Relaxed structures from a DFT study of these cases:
- a 2-atom In cluster on TiN(111), with a full layer of F in the places of the next N
- a single In adatom on TiN(111), with a full layer of F in the places of the next N
- a 3-atom In cluster on TiN(111), with a full layer of F in the places of the next N
- a 4-atom In cluster on TiN(111), with a full layer of F in the places of the next N

They can include metastable forms and reference structures, such as a clean host or a free molecule. Learned potentials proposed many of the starting structures, and made any amorphous part.

A slab (F12InN36O12Ti48), relaxed in r2SCAN+rVV10 with the first 48 atoms held:
109
Lattice="10.3475 0 0 -5.1737 8.9612 0 0 0 27.9" pbc="T T F"
O 1.725 0 2
O 6.898 0 2
O -0.862 1.494 2
O 4.311 1.494 2
O 1.725 2.987 2
O 6.898 2.987 2
O -0.862 4.481 2
O 4.311 4.481 2
O -3.449 5.974 2
O 1.725 5.974 2
O -0.862 7.468 2
O 4.311 7.468 2
Ti 3.449 0 2.95
Ti 8.623 0 2.95
Ti 0.862 1.494 2.95
Ti 6.036 1.494 2.95
Ti -1.725 2.987 2.95
Ti 3.449 2.987 2.95
Ti 0.862 4.481 2.95
Ti 6.036 4.481 2.95
Ti -1.725 5.974 2.95
Ti 3.449 5.974 2.95
Ti -4.312 7.468 2.95
Ti 0.862 7.468 2.95
N 0 0 4.17
N 5.174 0 4.17
N 2.587 1.494 4.17
N 7.761 1.494 4.17
N 0 2.987 4.17
N 5.174 2.987 4.17
N -2.587 4.481 4.17
N 2.587 4.481 4.17
N 0 5.974 4.17
N 5.174 5.974 4.17
N -2.587 7.468 4.17
N 2.587 7.468 4.17
Ti 1.725 0 5.389
Ti 6.898 0 5.389
Ti -0.862 1.494 5.389
Ti 4.311 1.494 5.389
Ti 1.725 2.987 5.389
Ti 6.898 2.987 5.389
Ti -0.862 4.481 5.389
Ti 4.311 4.481 5.389
Ti -3.449 5.974 5.389
Ti 1.725 5.974 5.389
Ti -0.862 7.468 5.389
Ti 4.311 7.468 5.389
N 3.446 0.005 6.625
N 0.865 1.493 6.626
N 6.036 1.495 6.635
N 3.449 2.984 6.623
N 8.621 2.989 6.626
N 0.862 4.48 6.634
N 6.041 4.48 6.625
N -1.728 5.972 6.623
N 3.449 5.978 6.624
N -4.311 7.469 6.635
N 0.866 7.469 6.624
N 3.447 8.958 6.624
Ti 10.338 0.007 7.875
Ti 2.585 1.499 7.872
Ti 7.771 1.489 7.875
Ti -0.006 2.977 7.874
Ti 5.169 2.996 7.875
Ti -2.582 4.481 7.872
Ti 2.599 4.48 7.867
Ti -0.007 5.984 7.867
Ti 5.173 5.965 7.868
Ti -2.577 7.468 7.875
Ti 2.587 7.468 7.87
Ti -0.007 8.956 7.868
N -0.861 1.496 9.022
N 4.318 4.471 9.009
N -0.874 7.469 9.009
N 1.732 0.012 9.113
N 4.293 1.503 9.11
N 1.731 2.974 9.105
N 6.905 2.999 9.113
N -0.877 4.479 9.105
N -3.432 5.963 9.11
N 1.733 5.989 9.112
N 4.293 7.467 9.112
N 1.732 8.945 9.112
Ti 0.855 4.468 10.144
Ti 0.775 7.482 10.15
Ti 8.665 0.073 10.18
Ti 0.797 1.492 10.184
Ti 6.034 1.49 10.174
Ti 8.654 2.93 10.184
Ti 3.482 3.041 10.182
Ti 5.97 4.489 10.182
Ti 3.505 5.906 10.15
Ti -1.694 6.03 10.181
Ti 6.034 7.464 10.174
Ti -1.685 8.908 10.182
F 2.589 1.504 11.379
F -2.579 4.487 11.379
F 7.74 1.486 11.477
F 0.025 3.031 11.483
F 5.181 2.972 11.472
F 5.158 5.994 11.49
F 2.549 7.402 11.477
F -2.604 7.466 11.472
F 5.178 8.94 11.477
F 0.025 8.958 11.49
F 2.527 4.572 11.584
F 0.109 5.968 11.584
In 1.776 6.066 13.393

A slab (F12InN36O12Ti48), relaxed in r2SCAN+rVV10 with the first 48 atoms held:
109
Lattice="10.3475 0 0 -5.1737 8.9612 0 0 0 27.9" pbc="T T F"
O 1.725 0 2
O 6.898 0 2
O -0.862 1.494 2
O 4.311 1.494 2
O 1.725 2.987 2
O 6.898 2.987 2
O -0.862 4.481 2
O 4.311 4.481 2
O -3.449 5.974 2
O 1.725 5.974 2
O -0.862 7.468 2
O 4.311 7.468 2
Ti 3.449 0 2.95
Ti 8.623 0 2.95
Ti 0.862 1.494 2.95
Ti 6.036 1.494 2.95
Ti -1.725 2.987 2.95
Ti 3.449 2.987 2.95
Ti 0.862 4.481 2.95
Ti 6.036 4.481 2.95
Ti -1.725 5.974 2.95
Ti 3.449 5.974 2.95
Ti -4.312 7.468 2.95
Ti 0.862 7.468 2.95
N 0 0 4.17
N 5.174 0 4.17
N 2.587 1.494 4.17
N 7.761 1.494 4.17
N 0 2.987 4.17
N 5.174 2.987 4.17
N -2.587 4.481 4.17
N 2.587 4.481 4.17
N 0 5.974 4.17
N 5.174 5.974 4.17
N -2.587 7.468 4.17
N 2.587 7.468 4.17
Ti 1.725 0 5.389
Ti 6.898 0 5.389
Ti -0.862 1.494 5.389
Ti 4.311 1.494 5.389
Ti 1.725 2.987 5.389
Ti 6.898 2.987 5.389
Ti -0.862 4.481 5.389
Ti 4.311 4.481 5.389
Ti -3.449 5.974 5.389
Ti 1.725 5.974 5.389
Ti -0.862 7.468 5.389
Ti 4.311 7.468 5.389
N 3.446 0 6.623
N 8.624 0.005 6.624
N 0.863 1.495 6.636
N 6.039 1.497 6.624
N 3.448 2.991 6.625
N 8.622 2.985 6.623
N 0.866 4.479 6.624
N 6.037 4.482 6.636
N -1.728 5.976 6.624
N 3.45 5.971 6.623
N -4.307 7.469 6.625
N 0.863 7.469 6.632
Ti 5.165 0.015 7.864
Ti 2.598 1.496 7.873
Ti 7.761 1.494 7.87
Ti -0.008 2.995 7.873
Ti 5.167 2.98 7.872
Ti -2.575 4.478 7.873
Ti 2.587 4.485 7.87
Ti -0.008 5.961 7.863
Ti 5.17 5.985 7.873
Ti -2.583 7.47 7.87
Ti 2.604 7.467 7.864
Ti 5.171 8.952 7.872
N 4.309 1.497 9.019
N -0.864 4.478 9.019
N 4.315 7.467 9.019
N 6.909 0.018 9.102
N 9.469 1.489 9.111
N 1.728 3.006 9.115
N 6.903 2.971 9.111
N 4.295 4.488 9.111
N -3.435 5.986 9.115
N 1.736 5.958 9.098
N -0.882 7.469 9.098
N -3.434 8.951 9.111
Ti 0.861 7.465 10.106
Ti 3.48 0.058 10.177
Ti 0.86 1.491 10.175
Ti 5.97 1.502 10.178
Ti 3.488 2.932 10.183
Ti -1.692 3.044 10.181
Ti 0.796 4.484 10.179
Ti 6.035 4.478 10.175
Ti -1.689 5.918 10.179
Ti 3.484 6.029 10.177
Ti 5.969 7.473 10.183
Ti 3.49 8.908 10.178
F 7.751 1.476 11.385
F 2.576 4.502 11.386
F -2.563 7.47 11.386
F 0.004 0.019 11.481
F 2.571 1.492 11.472
F 0.015 2.978 11.473
F 5.188 3 11.481
F 7.746 4.489 11.473
F 5.18 5.96 11.473
F 0.056 6.072 11.585
F 2.482 7.472 11.575
F 0.056 8.872 11.575
In 0.867 7.474 13.453

A slab (F12InN36O12Ti48), relaxed in RPBE with the first 48 atoms held:
109
Lattice="10.3475 0 0 -5.1737 8.9612 0 0 0 27.9" pbc="T T F"
O 1.725 0 2
O 6.898 0 2
O -0.862 1.494 2
O 4.311 1.494 2
O 1.725 2.987 2
O 6.898 2.987 2
O -0.862 4.481 2
O 4.311 4.481 2
O -3.449 5.974 2
O 1.725 5.974 2
O -0.862 7.468 2
O 4.311 7.468 2
Ti 3.449 0 2.95
Ti 8.623 0 2.95
Ti 0.862 1.494 2.95
Ti 6.036 1.494 2.95
Ti -1.725 2.987 2.95
Ti 3.449 2.987 2.95
Ti 0.862 4.481 2.95
Ti 6.036 4.481 2.95
Ti -1.725 5.974 2.95
Ti 3.449 5.974 2.95
Ti -4.312 7.468 2.95
Ti 0.862 7.468 2.95
N 0 0 4.17
N 5.174 0 4.17
N 2.587 1.494 4.17
N 7.761 1.494 4.17
N 0 2.987 4.17
N 5.174 2.987 4.17
N -2.587 4.481 4.17
N 2.587 4.481 4.17
N 0 5.974 4.17
N 5.174 5.974 4.17
N -2.587 7.468 4.17
N 2.587 7.468 4.17
Ti 1.725 0 5.389
Ti 6.898 0 5.389
Ti -0.862 1.494 5.389
Ti 4.311 1.494 5.389
Ti 1.725 2.987 5.389
Ti 6.898 2.987 5.389
Ti -0.862 4.481 5.389
Ti 4.311 4.481 5.389
Ti -3.449 5.974 5.389
Ti 1.725 5.974 5.389
Ti -0.862 7.468 5.389
Ti 4.311 7.468 5.389
N 3.446 0.005 6.659
N 0.865 1.493 6.66
N 6.037 1.495 6.669
N -1.726 2.989 6.66
N 3.449 2.984 6.658
N 0.862 4.48 6.668
N 6.041 4.48 6.659
N -1.727 5.972 6.658
N 3.449 5.978 6.659
N -4.311 7.469 6.669
N 0.866 7.469 6.659
N 3.447 8.958 6.658
Ti 10.339 0.007 7.922
Ti 2.584 1.498 7.927
Ti 7.77 1.49 7.922
Ti -0.006 2.977 7.921
Ti 5.169 2.998 7.921
Ti -2.582 4.481 7.927
Ti 2.598 4.481 7.917
Ti -0.005 5.984 7.917
Ti 5.173 5.966 7.918
Ti -2.575 7.469 7.921
Ti 2.587 7.468 7.926
Ti -0.007 8.956 7.918
N -0.861 1.495 9.093
N 4.315 4.475 9.085
N -0.869 7.468 9.085
N 1.731 0.012 9.191
N 4.295 1.501 9.188
N 1.731 2.978 9.187
N 6.905 2.999 9.191
N -0.874 4.481 9.187
N -3.435 5.964 9.188
N 1.732 5.987 9.191
N 4.295 7.466 9.192
N 1.731 8.946 9.192
Ti 8.666 0.074 10.279
Ti 0.794 1.494 10.281
Ti 6.035 1.494 10.274
Ti -1.69 2.928 10.281
Ti 3.488 3.039 10.28
Ti 0.857 4.471 10.253
Ti 5.965 4.484 10.281
Ti 3.5 5.907 10.257
Ti -1.699 6.034 10.28
Ti -4.311 7.467 10.274
Ti 0.779 7.478 10.257
Ti -1.686 8.902 10.281
F 2.588 1.506 11.531
F -2.577 4.488 11.531
F 5.195 0 11.643
F 7.745 1.486 11.633
F 0.023 3.027 11.64
F 5.178 2.974 11.634
F 5.163 5.992 11.643
F 2.555 7.413 11.636
F -2.6 7.465 11.633
F 5.175 8.943 11.633
F 2.539 4.562 11.748
F 0.095 5.974 11.749
In 1.77 6.052 13.702

A slab (F12InN36O12Ti48), relaxed in PBEsol with the first 48 atoms held:
109
Lattice="10.3475 0 0 -5.1737 8.9612 0 0 0 27.9" pbc="T T F"
O 1.725 0 2
O 6.898 0 2
O -0.862 1.494 2
O 4.311 1.494 2
O 1.725 2.987 2
O 6.898 2.987 2
O -0.862 4.481 2
O 4.311 4.481 2
O -3.449 5.974 2
O 1.725 5.974 2
O -0.862 7.468 2
O 4.311 7.468 2
Ti 3.449 0 2.95
Ti 8.623 0 2.95
Ti 0.862 1.494 2.95
Ti 6.036 1.494 2.95
Ti -1.725 2.987 2.95
Ti 3.449 2.987 2.95
Ti 0.862 4.481 2.95
Ti 6.036 4.481 2.95
Ti -1.725 5.974 2.95
Ti 3.449 5.974 2.95
Ti -4.312 7.468 2.95
Ti 0.862 7.468 2.95
N 0 0 4.17
N 5.174 0 4.17
N 2.587 1.494 4.17
N 7.761 1.494 4.17
N 0 2.987 4.17
N 5.174 2.987 4.17
N -2.587 4.481 4.17
N 2.587 4.481 4.17
N 0 5.974 4.17
N 5.174 5.974 4.17
N -2.587 7.468 4.17
N 2.587 7.468 4.17
Ti 1.725 0 5.389
Ti 6.898 0 5.389
Ti -0.862 1.494 5.389
Ti 4.311 1.494 5.389
Ti 1.725 2.987 5.389
Ti 6.898 2.987 5.389
Ti -0.862 4.481 5.389
Ti 4.311 4.481 5.389
Ti -3.449 5.974 5.389
Ti 1.725 5.974 5.389
Ti -0.862 7.468 5.389
Ti 4.311 7.468 5.389
N 3.447 0.003 6.613
N 8.623 0 6.612
N 0.862 1.492 6.613
N 6.035 1.496 6.617
N 3.45 2.986 6.612
N 8.621 2.986 6.613
N 0.862 4.479 6.616
N 6.039 4.48 6.613
N -1.726 5.974 6.612
N 3.45 5.975 6.613
N -4.309 7.468 6.617
N 0.863 7.469 6.613
Ti 5.17 0.001 7.848
Ti -0.004 2.98 7.848
Ti 2.591 4.479 7.845
Ti -0.003 5.978 7.845
Ti 5.176 5.972 7.847
Ti 2.587 7.468 7.848
Ti 2.584 1.498 7.851
Ti 7.761 1.489 7.851
Ti 5.169 2.995 7.851
Ti -2.582 4.48 7.852
Ti -2.578 7.468 7.851
Ti 5.17 8.959 7.851
N -0.863 1.493 9.035
N 4.312 4.475 9.03
N -0.868 7.466 9.03
N 1.726 0.004 9.066
N 4.305 1.497 9.061
N 1.73 2.984 9.059
N 6.901 2.99 9.066
N -0.868 4.484 9.059
N -3.443 5.971 9.061
N 1.726 5.978 9.069
N 4.306 7.47 9.061
N 1.729 8.958 9.061
Ti 8.643 0.036 10.124
Ti 0.844 1.498 10.129
Ti 6.036 1.492 10.129
Ti -1.712 2.974 10.129
Ti 3.468 2.988 10.126
Ti 0.85 4.46 10.098
Ti 6.015 4.482 10.128
Ti -1.733 5.991 10.126
Ti 3.484 5.954 10.095
Ti 0.827 7.487 10.095
Ti 6.034 7.467 10.129
Ti -1.713 8.943 10.128
F 2.589 1.499 11.382
F 7.758 1.489 11.411
F 0.014 3.011 11.422
F 5.172 2.986 11.412
F -2.583 4.485 11.382
F 5.154 5.976 11.421
F -2.588 7.465 11.412
F 0.012 8.945 11.421
F 5.17 8.957 11.411
F 2.54 4.56 11.516
F 0.092 5.974 11.516
F 2.545 7.395 11.488
In 1.741 6.003 13.372

A slab (F12InN36O12Ti48), relaxed in r2SCAN+rVV10 with the first 48 atoms held:
109
Lattice="10.3475 0 0 -5.1737 8.9612 0 0 0 27.9" pbc="T T F"
O 1.725 0 2
O 6.898 0 2
O -0.862 1.494 2
O 4.311 1.494 2
O 1.725 2.987 2
O 6.898 2.987 2
O -0.862 4.481 2
O 4.311 4.481 2
O -3.449 5.974 2
O 1.725 5.974 2
O -0.862 7.468 2
O 4.311 7.468 2
Ti 3.449 0 2.95
Ti 8.623 0 2.95
Ti 0.862 1.494 2.95
Ti 6.036 1.494 2.95
Ti -1.725 2.987 2.95
Ti 3.449 2.987 2.95
Ti 0.862 4.481 2.95
Ti 6.036 4.481 2.95
Ti -1.725 5.974 2.95
Ti 3.449 5.974 2.95
Ti -4.312 7.468 2.95
Ti 0.862 7.468 2.95
N 0 0 4.17
N 5.174 0 4.17
N 2.587 1.494 4.17
N 7.761 1.494 4.17
N 0 2.987 4.17
N 5.174 2.987 4.17
N -2.587 4.481 4.17
N 2.587 4.481 4.17
N 0 5.974 4.17
N 5.174 5.974 4.17
N -2.587 7.468 4.17
N 2.587 7.468 4.17
Ti 1.725 0 5.389
Ti 6.898 0 5.389
Ti -0.862 1.494 5.389
Ti 4.311 1.494 5.389
Ti 1.725 2.987 5.389
Ti 6.898 2.987 5.389
Ti -0.862 4.481 5.389
Ti 4.311 4.481 5.389
Ti -3.449 5.974 5.389
Ti 1.725 5.974 5.389
Ti -0.862 7.468 5.389
Ti 4.311 7.468 5.389
N 3.45 0.002 6.635
N 8.626 0.002 6.624
N 0.861 1.491 6.624
N 6.032 1.498 6.625
N -1.724 2.989 6.635
N 3.452 2.986 6.626
N 0.86 4.482 6.626
N 6.036 4.477 6.623
N -1.719 5.973 6.625
N 3.449 5.974 6.635
N -4.312 7.472 6.624
N 0.86 7.466 6.623
Ti 0 0.001 7.87
Ti 5.184 0.001 7.874
Ti 2.578 1.501 7.875
Ti 7.754 1.488 7.868
Ti 0.011 2.983 7.876
Ti 5.172 2.992 7.872
Ti -2.592 4.49 7.874
Ti 2.582 4.471 7.874
Ti 0.005 5.975 7.871
Ti 5.186 5.973 7.866
Ti -2.588 7.459 7.869
Ti 2.58 7.478 7.867
N 6.886 0.001 9.007
N 1.726 2.99 9.019
N -3.442 5.964 9.006
N -0.854 1.477 9.112
N 4.319 1.506 9.114
N 6.88 2.997 9.111
N -0.855 4.494 9.114
N 4.318 4.466 9.105
N 1.709 5.973 9.107
N -0.845 7.456 9.11
N 4.32 7.483 9.113
N -3.468 8.96 9.113
Ti 3.443 5.961 10.144
Ti 8.534 0.016 10.15
Ti 6.078 1.438 10.183
Ti 0.906 1.569 10.18
Ti 3.381 2.987 10.185
Ti 8.621 2.983 10.174
Ti 0.896 4.422 10.185
Ti 6.069 4.538 10.182
Ti -1.794 5.983 10.183
Ti -4.254 7.397 10.151
Ti 0.892 7.526 10.181
Ti -1.726 8.957 10.174
F 5.176 2.998 11.377
F 0.007 5.981 11.377
F 5.156 -0.001 11.473
F 2.591 1.472 11.477
F 7.786 1.492 11.492
F -0.021 2.98 11.478
F 2.614 4.527 11.486
F 7.768 4.464 11.472
F -2.602 7.489 11.492
F 5.135 8.895 11.475
F 5.113 6.066 11.586
F 2.694 7.461 11.582
In 4.364 7.56 13.399

A slab (F12InN36O12Ti48), relaxed in r2SCAN+rVV10 with the first 48 atoms held:
109
Lattice="10.3475 0 0 -5.1737 8.9612 0 0 0 27.9" pbc="T T F"
O 1.725 0 2
O 6.898 0 2
O -0.862 1.494 2
O 4.311 1.494 2
O 1.725 2.987 2
O 6.898 2.987 2
O -0.862 4.481 2
O 4.311 4.481 2
O -3.449 5.974 2
O 1.725 5.974 2
O -0.862 7.468 2
O 4.311 7.468 2
Ti 3.449 0 2.95
Ti 8.623 0 2.95
Ti 0.862 1.494 2.95
Ti 6.036 1.494 2.95
Ti -1.725 2.987 2.95
Ti 3.449 2.987 2.95
Ti 0.862 4.481 2.95
Ti 6.036 4.481 2.95
Ti -1.725 5.974 2.95
Ti 3.449 5.974 2.95
Ti -4.312 7.468 2.95
Ti 0.862 7.468 2.95
N 0 0 4.17
N 5.174 0 4.17
N 2.587 1.494 4.17
N 7.761 1.494 4.17
N 0 2.987 4.17
N 5.174 2.987 4.17
N -2.587 4.481 4.17
N 2.587 4.481 4.17
N 0 5.974 4.17
N 5.174 5.974 4.17
N -2.587 7.468 4.17
N 2.587 7.468 4.17
Ti 1.725 0 5.389
Ti 6.898 0 5.389
Ti -0.862 1.494 5.389
Ti 4.311 1.494 5.389
Ti 1.725 2.987 5.389
Ti 6.898 2.987 5.389
Ti -0.862 4.481 5.389
Ti 4.311 4.481 5.389
Ti -3.449 5.974 5.389
Ti 1.725 5.974 5.389
Ti -0.862 7.468 5.389
Ti 4.311 7.468 5.389
N 3.451 0.002 6.634
N 8.627 0.001 6.624
N 0.86 1.493 6.622
N 6.036 1.497 6.625
N -1.725 2.989 6.634
N 3.453 2.989 6.623
N 0.861 4.487 6.625
N 6.035 4.477 6.624
N -1.721 5.973 6.623
N 3.448 5.976 6.635
N -4.314 7.471 6.624
N 0.863 7.466 6.624
Ti 0.001 0.003 7.868
Ti 5.185 0 7.872
Ti 2.58 1.505 7.866
Ti 7.76 1.484 7.873
Ti 0.009 2.99 7.869
Ti 5.172 2.986 7.873
Ti 2.582 4.473 7.871
Ti 7.754 4.489 7.872
Ti -0.002 5.981 7.871
Ti 5.183 5.971 7.868
Ti -2.592 7.458 7.865
Ti 2.585 7.478 7.875
N 6.895 -0.001 9.022
N 1.729 2.998 9.011
N 6.903 5.963 9.011
N 1.707 0.002 9.11
N -0.852 1.48 9.109
N 4.32 1.507 9.108
N 6.884 2.989 9.111
N -0.862 4.501 9.113
N 4.313 4.462 9.107
N 1.711 5.976 9.112
N -0.853 7.455 9.102
N 4.321 7.483 9.114
Ti 0.892 1.573 10.147
Ti 6.069 7.39 10.149
Ti -1.71 8.958 10.143
Ti 8.541 0.007 10.178
Ti 6.073 1.439 10.184
Ti -1.723 2.984 10.173
Ti 3.386 2.994 10.181
Ti 0.894 4.425 10.181
Ti 6.061 4.54 10.18
Ti -1.788 5.978 10.181
Ti 3.452 5.969 10.174
Ti 0.892 7.524 10.182
F 5.165 2.985 11.378
F -0.009 5.98 11.379
F 0.076 0.003 11.475
F 5.123 0.004 11.481
F 7.778 1.51 11.481
F -0.009 2.967 11.484
F -2.576 4.47 11.468
F 2.598 4.496 11.477
F 5.165 6.001 11.486
F 2.606 7.456 11.47
F 2.541 1.401 11.577
F -2.635 7.568 11.587
In 1.62 0.005 13.396

A slab (F12InN36O12Ti48), relaxed in RPBE with the first 48 atoms held:
109
Lattice="10.3475 0 0 -5.1737 8.9612 0 0 0 27.9" pbc="T T F"
O 1.725 0 2
O 6.898 0 2
O -0.862 1.494 2
O 4.311 1.494 2
O 1.725 2.987 2
O 6.898 2.987 2
O -0.862 4.481 2
O 4.311 4.481 2
O -3.449 5.974 2
O 1.725 5.974 2
O -0.862 7.468 2
O 4.311 7.468 2
Ti 3.449 0 2.95
Ti 8.623 0 2.95
Ti 0.862 1.494 2.95
Ti 6.036 1.494 2.95
Ti -1.725 2.987 2.95
Ti 3.449 2.987 2.95
Ti 0.862 4.481 2.95
Ti 6.036 4.481 2.95
Ti -1.725 5.974 2.95
Ti 3.449 5.974 2.95
Ti -4.312 7.468 2.95
Ti 0.862 7.468 2.95
N 0 0 4.17
N 5.174 0 4.17
N 2.587 1.494 4.17
N 7.761 1.494 4.17
N 0 2.987 4.17
N 5.174 2.987 4.17
N -2.587 4.481 4.17
N 2.587 4.481 4.17
N 0 5.974 4.17
N 5.174 5.974 4.17
N -2.587 7.468 4.17
N 2.587 7.468 4.17
Ti 1.725 0 5.389
Ti 6.898 0 5.389
Ti -0.862 1.494 5.389
Ti 4.311 1.494 5.389
Ti 1.725 2.987 5.389
Ti 6.898 2.987 5.389
Ti -0.862 4.481 5.389
Ti 4.311 4.481 5.389
Ti -3.449 5.974 5.389
Ti 1.725 5.974 5.389
Ti -0.862 7.468 5.389
Ti 4.311 7.468 5.389
N 3.45 0.001 6.669
N 8.626 0.002 6.659
N 0.861 1.49 6.659
N 6.033 1.498 6.659
N -1.724 2.988 6.669
N 3.452 2.986 6.66
N 0.86 4.482 6.66
N 6.035 4.478 6.658
N -1.719 5.974 6.659
N 3.449 5.973 6.669
N -4.312 7.471 6.659
N 0.86 7.466 6.658
Ti 0 0 7.926
Ti 5.185 0.002 7.92
Ti 2.578 1.5 7.923
Ti 7.754 1.488 7.918
Ti 0.01 2.983 7.923
Ti 5.171 2.992 7.927
Ti -2.591 4.492 7.92
Ti 2.581 4.471 7.92
Ti 0.005 5.974 7.927
Ti 5.185 5.975 7.917
Ti -2.588 7.459 7.918
Ti 2.582 7.478 7.917
N 6.891 0 9.085
N 1.726 2.989 9.092
N -3.446 5.968 9.085
N 4.318 1.506 9.191
N 9.491 1.479 9.192
N 6.882 2.994 9.188
N -0.855 4.493 9.191
N 4.318 4.471 9.187
N 1.713 5.975 9.187
N -0.849 7.457 9.188
N 4.319 7.481 9.192
N -3.465 8.959 9.193
Ti 3.45 -0.001 10.274
Ti 8.539 0.01 10.257
Ti 6.074 1.433 10.282
Ti 0.906 1.569 10.279
Ti 3.381 2.988 10.282
Ti 8.622 2.987 10.274
Ti 0.897 4.422 10.282
Ti 6.076 4.533 10.28
Ti -1.796 5.977 10.281
Ti 3.444 5.964 10.253
Ti -4.261 7.4 10.257
Ti 0.887 7.528 10.28
F 5.175 2.999 11.53
F 0.009 5.982 11.53
F 2.588 1.476 11.634
F 7.782 1.493 11.643
F -0.016 2.979 11.634
F 2.61 4.521 11.641
F 7.765 4.468 11.634
F -2.598 7.486 11.643
F 5.142 8.907 11.635
F -0.014 8.959 11.634
F 5.126 6.055 11.749
F 2.68 7.467 11.748
In 4.357 7.547 13.704

A slab (F12InN36O12Ti48), relaxed in PBEsol with the first 48 atoms held:
109
Lattice="10.3475 0 0 -5.1737 8.9612 0 0 0 27.9" pbc="T T F"
O 1.725 0 2
O 6.898 0 2
O -0.862 1.494 2
O 4.311 1.494 2
O 1.725 2.987 2
O 6.898 2.987 2
O -0.862 4.481 2
O 4.311 4.481 2
O -3.449 5.974 2
O 1.725 5.974 2
O -0.862 7.468 2
O 4.311 7.468 2
Ti 3.449 0 2.95
Ti 8.623 0 2.95
Ti 0.862 1.494 2.95
Ti 6.036 1.494 2.95
Ti -1.725 2.987 2.95
Ti 3.449 2.987 2.95
Ti 0.862 4.481 2.95
Ti 6.036 4.481 2.95
Ti -1.725 5.974 2.95
Ti 3.449 5.974 2.95
Ti -4.312 7.468 2.95
Ti 0.862 7.468 2.95
N 0 0 4.17
N 5.174 0 4.17
N 2.587 1.494 4.17
N 7.761 1.494 4.17
N 0 2.987 4.17
N 5.174 2.987 4.17
N -2.587 4.481 4.17
N 2.587 4.481 4.17
N 0 5.974 4.17
N 5.174 5.974 4.17
N -2.587 7.468 4.17
N 2.587 7.468 4.17
Ti 1.725 0 5.389
Ti 6.898 0 5.389
Ti -0.862 1.494 5.389
Ti 4.311 1.494 5.389
Ti 1.725 2.987 5.389
Ti 6.898 2.987 5.389
Ti -0.862 4.481 5.389
Ti 4.311 4.481 5.389
Ti -3.449 5.974 5.389
Ti 1.725 5.974 5.389
Ti -0.862 7.468 5.389
Ti 4.311 7.468 5.389
N 3.451 0.001 6.617
N 8.623 0.002 6.613
N 0.862 1.493 6.612
N 6.034 1.496 6.613
N -1.725 2.989 6.617
N 3.449 2.985 6.614
N 0.861 4.48 6.613
N 6.036 4.479 6.611
N -1.721 5.974 6.613
N 3.448 5.973 6.616
N -4.311 7.469 6.612
N 0.861 7.468 6.612
Ti 0.001 0.001 7.848
Ti 7.757 1.495 7.847
Ti 2.583 4.474 7.848
Ti 5.178 5.973 7.845
Ti -2.584 7.465 7.847
Ti 2.583 7.471 7.845
Ti 5.183 0.001 7.851
Ti 2.583 1.491 7.851
Ti 0 2.983 7.851
Ti 5.171 2.991 7.851
Ti -2.591 4.489 7.851
Ti 0.005 5.974 7.852
N 1.724 2.986 9.034
N 6.899 5.969 9.029
N 1.719 8.959 9.03
N 1.719 0.002 9.062
N -0.857 1.49 9.062
N 4.313 1.498 9.066
N 6.892 2.991 9.061
N -0.86 4.484 9.066
N 4.317 4.478 9.059
N 1.719 5.978 9.059
N -0.856 7.465 9.061
N 4.313 7.471 9.069
Ti 3.447 -0.001 10.129
Ti 8.588 0.019 10.095
Ti 0.883 1.53 10.124
Ti 6.048 1.475 10.128
Ti 3.431 2.991 10.129
Ti 8.622 2.985 10.129
Ti 0.875 4.467 10.129
Ti 6.056 4.482 10.126
Ti -1.747 5.975 10.128
Ti 3.437 5.954 10.098
Ti -4.277 7.447 10.095
Ti 0.854 7.485 10.126
F 2.584 1.489 11.412
F 7.773 1.478 11.421
F -0.003 2.982 11.411
F 5.176 2.992 11.382
F 2.601 4.504 11.422
F 7.758 4.479 11.413
F 0.003 5.978 11.382
F -2.606 7.47 11.421
F -0.001 8.958 11.412
F 5.127 6.054 11.517
F 2.68 7.468 11.517
F 5.132 8.888 11.488
In 4.33 7.498 13.368
